{"compound": "bare molybdenum (110) substrate", "system": "band of the bend of CH bonded to two C and two Mo (mixed with the bend of CH bonded to two C and Mo; skeletal bend at CH bonded to two C and two Mo; the highest in wavenumber of 3 such; one mode per cell) at the reacting site after the step aniline → NHPh* + H* (aniline dissociates at a bond to H), 1.1 nm² surface cell", "method": "r²SCAN+rVV10", "remark": "not checked against measurements; the product may have lower forms", "per-cell infrared absorption intensity for light polarized normal to the surface [km/mol]": 1.3}
{"compound": "3C-SiC(001)-2x1, H-covered except at the site", "system": "reaction CH3* + H* → CH2* + H2(g) (elimination from an adsorbed fragment; the group's H leaves with the other site's H) at the two atoms of one dimer (Si-CH3 and Si-H), 1.52 nm² supercell", "method": "r²SCAN+rVV10", "zero-point vibrational energy correction to the barrier height [eV]": -0.26}
{"compound": "amorphous In-Ga mixed oxide with a molar In-to-Ga ratio of 1:5", "system": "O atom (bonded to 3 Ga; 3.24 Å from the defect) at an O vacancy with two H 4.0 and 5.8 Å away (charge +2; as one H on metal and a hydroxyl; the missing O was bonded to 3 Ga; the metals nearest to the vacant site are Ga at 2.1 Å, Ga at 2.2 Å, Ga at 2.6 Å, Ga at 2.8 Å and Ga at 3.0 Å)", "method": "HSE06 on r²SCAN geometries", "remark": "such values missed their lab check; a learned potential made the glass; includes a lasting rearrangement of the glass", "¹⁷O quadrupole coupling C_Q (eQV_zz/h) [MHz]": 5.31}
{"compound": "GaSb", "space_group": "F-43m, no. 216", "system": "under [211] uniaxial tensile stress", "method": "DFT (r2SCAN)", "true stress in tension at 15% strain [GPa]": 9.39, "true stress in tension at 17.5% strain [GPa]": 9.88, "true stress in tension at 19.1% strain [GPa]": 9.99, "true stress in tension at 20% strain [GPa]": 9.88, "true stress in tension at 21.2% strain [GPa]": 9.77, "true stress in tension at 22.5% strain [GPa]": 9.27}
{"compound": "TaN", "space_group": "P-62m, no. 189", "system": "Geᵢ diffusion", "method": "DFT (r2SCAN)", "remark": "not checked against measurements; may not be converged with the cell's size", "formation energy of the highest transition state for Ge migration, referenced to bulk Ge [eV]": 11.75}
{"compound": "regular O atom (as a self-trapping site) near the interface of amorphous HfO2 on amorphous InGaZn4O7", "system": "a-HfO₂ side, 3.6 Å from interface 2, site with 3 Hf nearest neighbors", "method": "TASK", "remark": "one site in one model; not converged with the cell's size; the same calculation in HSE06 missed its lab check", "U_eff (q = +1) [eV]": 0.27}
{"compound": "zirconium adatom on copper (100)", "method": "r²SCAN+rVV10", "exchange-reaction energy with a surface atom [eV]": -0.964}
{"compound": "an O vacancy with added H near the interface of monoclinic HfO2(001) on amorphous SiO2", "system": "1.5 Å into the monoclinic HfO2 from interface 1", "method": "hybrid DFT (HSE06)", "remark": "one site in one model; the defect moves or rebonds away from this site; includes a wider rearrangement of the stack; not checked against measurements", "binding energy (positive if bound) relative to interstitial H 4.7 Å into the monoclinic HfO2 (Fermi level at the CBM of monoclinic HfO2) [eV]": 0.20}
{"compound": "the reaction NH3* → NH2* + H* on Ir(111) precovered with 1.9 hfac per nm²", "system": "1.61 nm² cell, hfac: hexafluoroacetylacetonate", "method": "harmonic transition-state theory on rev-vdW-DF2", "remark": "this method missed its lab check on clean surfaces' barriers", "decadic logarithm of the forward rate coefficient in s⁻¹ at 200 °C": -1.5, "decadic logarithm of the forward rate coefficient in s⁻¹ at 300 °C": 1.1, "decadic logarithm of the forward rate coefficient in s⁻¹ at 400 °C": 2.9}
{"compound": "bare Co(0001)", "system": "W atom (bonded to 5 Cl, and to 4 Co of the surface) of intact adsorbed WCl5, coverage 1.19 per nm²", "method": "r²SCAN ΔSCF on r²SCAN+rVV10 geometries", "remark": "not checked against measurements; about the mean of a spin-split line; less sure for a transition metal in a compound", "initial-state W 4f7/2 binding energy shift (vs. W bound to 6 F in gaseous WF₆, work function of the adsorbate-free surface added) [eV]": -4.07}
{"compound": "P-4m2 phase of Si₃Ge with thallium substituted for 1.04% of its silicon atoms (3.8×10²⁰ dopants per cm³)", "system": "ordered alloy, neutral dopants (periodic supercell), site neighbored by 2 Si and 2 Ge, pristine r2SCAN lattice, site symmetry mm2, spin-orbit coupling excluded", "method": "DFT (r2SCAN)", "remark": "the same calculation in HSE06 missed its lab check; another form is close in energy, and other methods may prefer it", "rigid-band c-axis hole optical mass of the dopant-free host at the same carrier concentration [m₀]": 0.322, "conductivity effective mass perpendicular to c for the undoped host with rigid bands at the same hole concentration [m₀]": 0.325}
{"compound": "monoclinic HfO₂", "system": "W incorporated on the Hf sublattice neighboring Sr incorporated on the Hf sublattice, charge 0, atom: O with 1 W at 1.83 Å, 1 Hf at 2.21 Å and 1 Sr at 2.49 Å, 1.8 Å from the defect", "method": "HSE06 ΔSCF on r²SCAN geometries", "remark": "such values missed their lab check", "O 1s BE shift referenced to the same crystallographic site in the pristine host [eV]": 0.68, "O 1s core-level shift with respect to the site-averaged pristine bulk value [eV]": 0.42}
{"compound": "Si2N2O", "space_group": "Cmc21", "system": "Al on Si's site next to P on Si's site, charge +1, spin 1/2, about C1 symmetry, nucleus: N with 2 Si at 1.76 to 1.77 Å and 1 Al at 1.92 Å, with the most spin", "method": "hybrid DFT (HSE06)", "p contribution to the site's PAW-sphere spin magnetisation [electrons]": 0.494}
{"compound": "Br-terminated Ge(111) with one Br per top-layer Ge atom", "system": "etch step (*Ge)3GeBr + NH3(g) → (*Ge)3Ge(NH2) + HBr(g) (NH3 replacing Br), 1.25 nm² supercell", "method": "HSE06-D3(BJ)//r²SCAN+rVV10", "remark": "r2SCAN+rVV10 missed its lab check on barriers; a higher saddle may lie on the way; other bonds change too", "energy barrier from the adsorbed state [eV]": 1.01, "transition-state energy relative to the separated reactants [eV]": 0.86, "reverse barrier from the adsorbed products [eV]": 0.36, "effective activation energy Ea,eff (largest uphill climb from any state to a later one, desorption included) [eV]": 1.04}
{"compound": "amorphous In-Zn oxide (In:Zn = 2:1)", "system": "H on metal at an O vacancy holding two H (charge +2)", "method": "HSE06 on r²SCAN geometries", "remark": "such values missed their lab check, which had only other elements; a learned potential made the glass; some sites include a lasting rearrangement of the glass", "²H quadrupole coupling e²qQ/h (C_Q), average magnitude over 8 sites [MHz]": 0.055, "²H C_Q magnitude (min. of 8 sites) [MHz]": 0.030, "maximum magnitude of the ²H quadrupolar coupling constant C_Q over 8 sites [MHz]": 0.069, "1σ scatter of absolute ²H C_Q values over 8 sites [MHz]": 0.013, "mean absolute value of C_Q(H-2) over the 5 sites bonded to 2 In [MHz]": 0.055, "magnitude of the ²H quadrupole coupling constant C_Q (e²qQ/h), mean of 3 sites bonded to 1 In and 1 Zn [MHz]": 0.056}
{"compound": "amorphous In-Ga mixed oxide with a molar In-to-Ga ratio of 1:2", "system": "O atom (bonded to 1 In and 2 Ga at 1.87 to 2.11 Å), quenched structure 7, no defects", "method": "r²SCAN with semicore states", "remark": "such values missed their lab check; a learned potential made the glass", "¹⁷O quadrupole coupling C_Q (eQV_zz/h) [MHz]": 5.18}
{"compound": "beta-Si₃N₄", "space_group": "P6₃/m, no. 176", "system": "O incorporated on the N sublattice neighboring B incorporated on the Si sublattice, N site with Si coordination number 3 and average bond distance 1.74 Å, supercell moment 1 μB for charge -1, 0 μB for charge -2, metastable atomic arrangement for charge -2", "method": "DFT (r2SCAN)", "remark": "one charge is never the lowest (negative U); the pair isn't bound at some charges", "mass-weighted atomic displacement between the relaxed -1 and -2 charge states [amu^½ Å]": 2.22, "maximum displacement of any atom between the q = -1 and q = -2 geometries [Å]": 0.21}
{"compound": "zinc-blende-type AlN alloyed with Sr and Zr at cation fractions of 8.33% and 8.33%, respectively", "system": "no applied stress, one SQS realization with cell contents Al₄₀Sr₄Zr₄N₄₈", "method": "r²SCAN+rVV10", "average effective coordination number of N": 3.7, "average length of bonds to N [Å]": 1.919}
{"compound": "transition state 2 for oxidative attack of aqueous H₂O₂ on the Si-Si bond of the Si model cluster Si(SiH₃)F₂-SiH₃", "system": "1 further explicit water, etchant at 1 mol/L, multistep oxidation; at this point: H transfer", "method": "ωB97M-V/SMD//B3LYP-D4", "Wiberg bond order (WBO) of the silicon–silicon bond to the leaving group": 0.92, "IAO charge on the central Si atom [e]": 1.14, "IAO partial charge of the leaving silicon atom [e]": 0.31}
{"compound": "Mg₃CdTe₄", "space_group": "P-43m, no. 215", "system": "Cu incorporated on the Mg sublattice, chemically ordered alloy", "method": "r²SCAN+rVV10 with HSE06 band edges", "remark": "such peaks were too low in GaN; this method missed its lab check on levels", "vertical emission energy for radiative electron capture by the 0 state [eV]": 1.62}
{"compound": "tetragonal (P42/nmc) HfO2 with Y on 12.5% of the cation sites, Ti on 6.25% of the cation sites and compensating vacancies on 3.12% of the O sites", "system": "stress-free, one quasi-random Hf26Y4Ti2O62 cell", "method": "DFT (r2SCAN)", "remark": "the same calculation in r2SCAN+rVV10 missed its lab check; the polar phase is strongly distorted; the tetragonal cell is distorted, and is tetragonal only on average", "relative energy with respect to the ferroelectric Pca2_1 phase [meV per formula unit]": -15.4}
{"compound": "hydroxylated rutile SnO₂(110) with 4.7 terminal and 4.7 bridging OH per nm²", "system": "O atom (in CH3O3S; bonded to S, and to Sn of the surface) of the adsorbed product of the step OH* + MeSO3H → O3SMe* + H2O, adsorbate coverage of 0.78 per nm²", "method": "PBEsol ΔSCF on r²SCAN+rVV10 geometries", "remark": "its lab check passed, but had no case like this; the product may have lower forms", "binding energy Eb of the oxygen 1s level with respect to the vacuum level of the surface without adsorbates (calibrated to one measured line) [eV]": 537.26, "O 1s CLS relative to the substrate component [eV]": 1.32}
{"compound": "Rh(acac)(CO)₂* → Rh(CO)₂* + acac* step on rhodium (111) precovered with 11.4 Al per nm²", "system": "1.57 nm² cell, acac: acetylacetonate", "method": "r²SCAN+rVV10//rev-vdW-DF2", "remark": "the same calculation in rev-vdW-DF2 missed its lab check on clean surfaces' barriers; the surface itself rearranges; a bond is so stretched that an adsorbate may be little more than its pieces; it may split as it lands; the layer has a lower arrangement that the search missed; the barrier may be far too high, as the path may not begin at the reactant's lowest pose; the layer rearranges into a higher form than its reference, and a lower one may exist; the search may have missed a lower arrangement of the layer; the slab's lower magnetic state isn't used", "activation barrier relative to the adsorbed reactant [eV]": 0.48}
{"compound": "amorphous In-Ga oxide (In:Ga = 3:1)", "system": "O atom (bonded to 1 In and 2 Ga; 2.32 Å from the defect) at interstitial H (charge -1; as H on metal; nearest metals In at 1.8 Å, In at 2.3 Å, Ga at 2.4 Å, Ga at 2.6 Å and Ga at 2.9 Å)", "method": "LAK on r²SCAN geometries", "remark": "such values missed their lab check; a learned potential made the glass; it may ionize in a larger cell; usually not the lowest form at this charge", "¹⁷O quadrupole coupling C_Q (eQV_zz/h) [MHz]": 5.47}
{"compound": "Zr in place of one Pd atom 3.9 Å below the Pd(100) surface", "method": "BEEF-vdW on rescaled rev-vdW-DF2 geometries", "remark": "the same calculation in rev-vdW-DF2 missed its lab check on pure metals", "formation energy of substitutional Zr on the Pd site (referenced to the elemental solids) [eV]": -3.88}
{"compound": "hydroxylated wurtzite ZnO(0001) (5.6 bridging OH/nm²)", "system": "N atom (bonded to 3 Si, and to Zn of the surface) of intact adsorbed trisilylamine, adsorbate coverage of 0.92 per nm²", "method": "PBEsol ΔSCF on r²SCAN+rVV10 geometries", "remark": "its lab check passed, but had no case like this; the slab has an unscreened polarization field; the slab's own field lowers the top's lines by roughly 0.2 eV against the substrate's; at best metastable, as a reacted form is lower; a bond of the surface opens", "binding energy Eb of the nitrogen 1s level with respect to the vacuum level of the surface without adsorbates (calibrated to one measured line) [eV]": 401.26}
{"compound": "amorphous-phase Ga₂O₃", "system": "O atom (bonded to 3 Ga at 1.85 to 1.95 Å), quenched structure 8, no defects", "method": "LAK on r²SCAN geometries", "remark": "such values missed their lab check; a learned potential made the glass", "¹⁷O quadrupole coupling C_Q (eQV_zz/h) [MHz]": 4.73}
{"compound": "aqueous conversion of [HfCl3(H2O)4]⁺ (pentagonal bipyramidal, singlet) to [HfCl3(H2O)5]⁺ (dodecahedral, singlet)", "system": "stoichiometry completed with H₂O(l)", "method": "ωB97M-V/SMD//B3LYP-D4 with 12 explicit outer waters and a learned potential's vibrations", "remark": "not checked against measurements; unsure by about 10 kJ/mol", "standard Gibbs free energy change at 25 °C [kJ mol⁻¹]": 15.0}
{"compound": "C", "space_group": "Fd-3m", "system": "Hg on C's site, charge +1, spin 3/2, about Td symmetry, nucleus: C with 4 C at 1.52 to 1.54 Å, 3.66 Å from the atom with the most spin, mean of 12 alike", "method": "hybrid DFT (HSE06)", "isotropic ¹³C hyperfine coupling constant [MHz]": 2.25, "dipolar ¹³C hyperfine coupling constant T (A∥ = a_iso + 2T) [MHz]": 0.56, "spin-up minus spin-down electron count in the atom's Voronoi cell [electrons]": 0.010, "PAW-sphere s spin population of the atom [electrons]": 0.001, "p contribution to the site's PAW-sphere spin magnetisation [electrons]": 0.007}
{"compound": "surface reaction ZrBr₂* + H* ⟶ ZrBr* + HBr* over a ZrSi₂(021) slab with Si termination, in the c < a < b axis setting", "method": "rev-vdW-DF2", "remark": "this method puts whole depositions too far uphill", "ΔEr (each adsorbed species calculated separately) [eV]": 2.07}
{"compound": "perovskite BaTiO₃:Nd,Al (2 Nd_Ba + 2 Al_Ti per 8 f.u.)", "system": "Cm (No. 8), single SQS cell at zero stress, a ≤ b ≤ c in the pseudocubic setting", "method": "r²SCAN+rVV10", "remark": "not checked against measurements", "a [Å]": 3.929, "unit-cell dimension b [Å]": 3.938, "lattice parameter c [Å]": 3.938, "unit-cell volume per formula unit (V/Z) [Å³]": 60.93, "mean angle subtended at a shared anion by adjacent octahedral cations [degrees]": 175.0}
{"compound": "amorphous Ga-Zn oxide (Ga:Zn = 1:5)", "system": "O atom (neighbours Ga at 1.85 Å (which has 4 O), Zn at 1.93 Å (4 O), Zn at 1.96 Å (4 O); 3.1 Å from the defect) at an O vacancy (charge 0; the missing O was bonded to 4 Zn; nearest metals Zn at 1.6 Å, Zn at 1.7 Å, Zn at 1.9 Å, Zn at 2.4 Å and Zn at 3.1 Å), 1 eV broadening, energy scale calibrated to ZnO's measured peak", "method": "LAK with a full core hole on r²SCAN geometries", "remark": "such values missed their lab check; a learned potential made the glass", "leading-edge position of the O K-edge XAS at σ_abs = 0.25 Mb [eV]": 532.14, "O K-edge XAS intensity-weighted average energy (IWAE, 528–548 eV) [eV]": 538.51, "energy of the 1st of 2 peaks in the oxygen K-edge X-ray absorption spectrum [eV]": 534.6, "O K-edge absorption peak energy (2nd of 2 peaks) [eV]": 545.6}